Simulation summary

LAK predicts that MgZn3 (P63/mmc) (remark: doubtful: it includes the strain energy of another functional's geometry) has an enthalpy of mixing ΔH_mix with respect to pure P63/mmc zinc and P63/mmc magnesium of -48.18 meV/atom.